{"compound": "C2H4(ads) on surface-fluorinated monoclinic-phase ZrO2(-111) with 18.0 F per 100 Å²", "system": "non-dissociative adsorption, θ = 0.75 nm⁻²", "method": "r²SCAN+rVV10", "remark": "the surface is metastable, as it has a lower form", "min. nonbonded d(C···Zr), C in adsorbate, Zr in surface [Å]": 3.31, "largest Δr(C–C) upon adsorption [Å]": 0.007, "largest change in C-H bond length on adsorption [Å]": 0.002}